Simulation summary

Compound & Method & Remark & Static dielectric constant \\
\hline
amorphous boron yttrium aluminum oxynitride (Y/(B+Y+Al) = 0.32, Al/(B+Y+Al) = 0.18, N/(N+O) = 0.2) & r2SCAN & a learned potential made the glass & 11.0 \\
amorphous silicon aluminum zirconium oxynitride (Al/(Si+Al+Zr) = 0.22, Zr/(Si+Al+Zr) = 0.22, N/(N+O) = 0.22) & r2SCAN & a learned potential made the glass & 8.81 \\